Computed values

We ran phonons alone in r2SCAN, at 300 K on orthorhombic CuPdSr (Pnma) (spin-orbit: if heavy) and found that its phonon-limited electrical resistivity at 300 K (r2SCAN, including any spin-orbit correction) is 12.76 uOhm cm and its electronic mean free path ℓ at T = 300 K from r²SCAN, with any spin–orbit coupling correction included is 14.8 nm.
When trigonal Zr6ON2 (P-31m) (spin-orbit: if heavy) is calculated with phonons alone in r2SCAN, at 300 K, the phonon-limited electrical resistivity at 300 K (r2SCAN, including any spin-orbit correction) is 138.92 uOhm cm and the electronic mean free path ℓ at T = 300 K from r²SCAN, with any spin–orbit coupling correction included is 1.7 nm.